Computed values

vdW-DF2 run on TiTaW2Mo4 (P4/mmm, #123), (001) plane strained biaxially by +2.25% finished: average volume per atom = 17.5 Å³/atom
MACE-MPA-0 (machine-learned potential) run on AuAgCd2 (Pmm2, #25) finished: minimum optical phonon frequency ω_min at the Γ point (imaginary modes negative) = 45.47 cm^-1